DFT results

According to r²SCAN+rVV10, orthorhombic CaLaCuTe2Se [No. 63] has a nearest neighbours (Cu–Se) of 2.56 Å, a nearest neighbours (Cu–Te) of 2.62 Å, a nearest neighbours (La–Se) of 3.01 Å and a nearest neighbours (Ca–Se) of 3.03 Å.
According to r2SCAN meta-GGA, tetragonal Ir2TaAl [No. 139] has a nearest neighbours (Ir–Al) of 2.73 Å and a nearest neighbours (Ir–Ta) of 2.73 Å.
According to r2SCAN meta-GGA, Nb15Mo [Cmmm] has a nearest neighbours (Nb–Mo) of 2.79 Å and a nearest neighbours (Nb–Nb) of 2.82 Å.
According to r2SCAN meta-GGA, orthorhombic Rh2IrZn8 [No. 71] has a nearest neighbours (Zn–Zn) of 2.51 Å, a nearest neighbours (Rh–Zn) of 2.57 Å and a nearest neighbours (Ir–Zn) of 2.58 Å.